DFT results

r²SCAN + T-matrix and Boltzmann transport gives a Sb-on-Si substitution (SbSi) in beta-Si₃N₄ (P6₃/m, #176) (defects of charge +1 at 1×10²⁰ cm⁻³, no scattering by free electrons or holes, mean over crystal directions) (remark: this method missed its lab check on dopants that give free carriers; the defect's scattering is probably a little low; may not be converged in the phonon mesh; this method makes the pure crystal's conductivity far too high) an increase in thermal resistivity at 300 K of 9.1 m K/kW.